First-principles data

Q: What does r²SCAN give for KAlSn (P-6m2)?
A: The net magnetic moment μ is 0.00 Bohr magnetons per atom.

Q: What does r²SCAN give for KAlF4 (Pnma)?
A: The ρ_calc is 2.65 g/cm^3, the formation energy with respect to competing phases is 11 meV per atom and the cohesion energy is 4.97 eV/atom.